| Crystal | System | Theory | Remark | Result |
|---|---|---|---|---|
| SiC(ads) → C(ads) + Si(ads) on CoAl(110) with Al/Co termination | - | harmonic transition-state theory on optB88-vdW//rev-vdW-DF2 | the same calculation in rev-vdW-DF2 missed its lab check on barriers | log10 of the forward rate constant in s⁻¹ (200 °C) 8.5; log10 of the forward rate constant in s⁻¹ (300 °C) 9.2; log10 of the forward rate constant in s⁻¹ (400 °C) 9.8; log10 of the backward rate constant in s⁻¹ (300 °C, per site at unit coverages) 4.8 |
| decomposition of surface-bound CH3C(O)NCH2 to surface-bound CH3C(O)NCH and hydrogen adatom on Ru(10-15) | - | harmonic transition-state theory on RPBE//rev-vdW-DF2 | - | log10 of the forward rate constant in s⁻¹ (200 °C) 6.1; log10 of the forward rate constant in s⁻¹ (300 °C) 7.2; log10 of the forward rate constant in s⁻¹ (400 °C) 8.0; log10 of the backward rate constant in s⁻¹ (300 °C, per site at unit coverages) 8.1; log10 of the reaction probability per collision from the gas (300 °C) 0.0 |
| decomposition of surface-bound SiHCl3 to surface-bound SiHCl2 and chlorine adatom on Ni(111) | - | harmonic transition-state theory on r²SCAN+rVV10//rev-vdW-DF2 | the same calculation in rev-vdW-DF2 missed its lab check on barriers; it probably has a faster way to split; the saddle is mainly another motion than the bond's breaking | log10 of the forward rate constant in s⁻¹ (200 °C) 9.5; log10 of the forward rate constant in s⁻¹ (300 °C) 10.0; log10 of the forward rate constant in s⁻¹ (400 °C) 10.4; log10 of the backward rate constant in s⁻¹ (300 °C, per site at unit coverages) -6.1; log10 of the reaction probability per collision from the gas (300 °C) -1.4 |
| Rh(CH2CHCH2)2* → Rh(CH2CHCH2)* + CH2CHCH2* reaction on silicon-terminated MnP-type RhSi(011) (axes b < a < c) | - | harmonic transition-state theory on RPBE//rev-vdW-DF2 | - | log10 of the forward rate constant in s⁻¹ (200 °C) 10.0; log10 of the forward rate constant in s⁻¹ (300 °C) 10.7; log10 of the forward rate constant in s⁻¹ (400 °C) 11.1; log10 of the backward rate constant in s⁻¹ (300 °C, per site at unit coverages) 2.5 |
| surface reaction SiBrI_ads → SiI_ads + Br_ads on C54-type TiSi2(131) terminated by both Si and Ti atoms (axis convention a < b < c) | - | harmonic transition-state theory on RPBE//rev-vdW-DF2 | a bond is so stretched that an adsorbate may be little more than its pieces; the barrier may be far too high, as the path may not begin at the reactant's lowest pose; the saddle is mainly another motion than the bond's breaking | log10 of the forward rate constant in s⁻¹ (200 °C) 4.8; log10 of the forward rate constant in s⁻¹ (300 °C) 6.2; log10 of the forward rate constant in s⁻¹ (400 °C) 7.1 |
| the reaction chain-C6* → CCCC* + C2* on Si-terminated Mo3Si(110) | chain-C6: a chain of bare carbon atoms | harmonic transition-state theory on RPBE//rev-vdW-DF2 | - | log10 of the forward rate constant in s⁻¹ (200 °C) 2.9; log10 of the forward rate constant in s⁻¹ (300 °C) 4.8; log10 of the forward rate constant in s⁻¹ (400 °C) 6.1; log10 of the backward rate constant in s⁻¹ (300 °C, per site at unit coverages) 4.7 |
| reaction Al(acac)I2* → Al(acac)I* + I* on Al-terminated θ-CuAl2(001) | acac: acetylacetonate | harmonic transition-state theory on r²SCAN+rVV10//rev-vdW-DF2 | the same calculation in rev-vdW-DF2 missed its lab check on barriers; an adsorbate has partly split | log10 of the forward rate constant in s⁻¹ (200 °C) 11.8; log10 of the forward rate constant in s⁻¹ (300 °C) 11.9; log10 of the forward rate constant in s⁻¹ (400 °C) 11.9 |
| *H2O + *F → *HF + *OH on Co(0001) | - | harmonic transition-state theory on rev-vdW-DF2 | this method missed its lab check on barriers | log10 of the forward rate constant in s⁻¹ (200 °C, per site at unit coverages) 10.7; log10 of the forward rate constant in s⁻¹ (300 °C, per site at unit coverages) 10.8; log10 of the forward rate constant in s⁻¹ (400 °C, per site at unit coverages) 10.9; log10 of the backward rate constant in s⁻¹ (300 °C, per site at unit coverages) 11.6 |
| SiI2OH* → SiIOH* + I* on the Si-terminated tetragonal WSi2(112) surface | - | harmonic transition-state theory on RPBE//rev-vdW-DF2 | the saddle has no imaginary mode on a rigid slab | log10 of the forward rate constant in s⁻¹ (200 °C) 12.1; log10 of the forward rate constant in s⁻¹ (300 °C) 12.2; log10 of the forward rate constant in s⁻¹ (400 °C) 12.2; log10 of the backward rate constant in s⁻¹ (300 °C, per site at unit coverages) 8.1 |
| the reaction CH3CCH* → CH2CCH* + H* on N-terminated ε-TaN(10-11) | - | harmonic transition-state theory on r²SCAN+rVV10//rev-vdW-DF2 | the same calculation in rev-vdW-DF2 missed its lab check on barriers | log10 of the forward rate constant in s⁻¹ (200 °C) 9.2; log10 of the forward rate constant in s⁻¹ (300 °C) 9.9; log10 of the forward rate constant in s⁻¹ (400 °C) 10.4; log10 of the backward rate constant in s⁻¹ (300 °C, per site at unit coverages) 1.9; log10 of the reaction probability per collision from the gas (300 °C) 0.0 |
| *CCHCHCO + *O → *CCCHCO + *OH on W(110) | - | harmonic transition-state theory on rev-vdW-DF2 | this method missed its lab check on barriers; the barrier may be too low, as DFT didn't follow the whole path | log10 of the forward rate constant in s⁻¹ (200 °C, per site at unit coverages) -9.0; log10 of the forward rate constant in s⁻¹ (300 °C, per site at unit coverages) -5.1; log10 of the forward rate constant in s⁻¹ (400 °C, per site at unit coverages) -2.4; log10 of the backward rate constant in s⁻¹ (300 °C, per site at unit coverages) 5.6 |
| *CH2CHCHCHO + *O → *CH2CHCHCO + *OH on Rh(111) | - | harmonic transition-state theory on RPBE//rev-vdW-DF2 | - | log10 of the forward rate constant in s⁻¹ (200 °C, per site at unit coverages) -0.6; log10 of the forward rate constant in s⁻¹ (300 °C, per site at unit coverages) 1.8; log10 of the forward rate constant in s⁻¹ (400 °C, per site at unit coverages) 3.5; log10 of the backward rate constant in s⁻¹ (300 °C, per site at unit coverages) 1.9 |
| transfer of one acetylacetonate ligand from adsorbed Mo(acac)3 to the Mo(110) surface to leave adsorbed Mo(acac)2 | acac: acetylacetonate | harmonic transition-state theory on RPBE//rev-vdW-DF2 | the barrier may be too low, as DFT didn't follow the whole path; an earlier saddle may be higher | log10 of the forward rate constant in s⁻¹ (200 °C) -3.8; log10 of the forward rate constant in s⁻¹ (300 °C) -0.8; log10 of the forward rate constant in s⁻¹ (400 °C) 1.3; log10 of the backward rate constant in s⁻¹ (300 °C, per site at unit coverages) -5.7; log10 of the reaction probability per collision from the gas (300 °C) -6.2 |
| Al(CH3)ClI* → Al(CH3)I* + Cl* on Al/Sc-terminated Al3Sc(111) | - | harmonic transition-state theory on RPBE//rev-vdW-DF2 | - | log10 of the forward rate constant in s⁻¹ (200 °C) 9.0; log10 of the forward rate constant in s⁻¹ (300 °C) 9.6; log10 of the forward rate constant in s⁻¹ (400 °C) 10.1; log10 of the backward rate constant in s⁻¹ (300 °C, per site at unit coverages) 9.3; log10 of the reaction probability per collision from the gas (300 °C) 0.0 |
| bond scission of adsorbed Mo(PF3)5 that gives Mo(PF3)4* and PF3* on Si-terminated MoSi2(112) with the tetragonal crystal structure | - | harmonic transition-state theory on optB88-vdW//rev-vdW-DF2 | the same calculation in rev-vdW-DF2 missed its lab check on barriers | log10 of the forward rate constant in s⁻¹ (200 °C) 0.6; log10 of the forward rate constant in s⁻¹ (300 °C) 3.0; log10 of the forward rate constant in s⁻¹ (400 °C) 4.7 |
| elementary step *CH + *O → *C + *OH over Ir(211) | - | harmonic transition-state theory on rev-vdW-DF2 | this method missed its lab check on barriers | log10 of the forward rate constant in s⁻¹ (200 °C, per site at unit coverages) -0.4; log10 of the forward rate constant in s⁻¹ (300 °C, per site at unit coverages) 1.9; log10 of the forward rate constant in s⁻¹ (400 °C, per site at unit coverages) 3.6; log10 of the backward rate constant in s⁻¹ (300 °C, per site at unit coverages) 4.9 |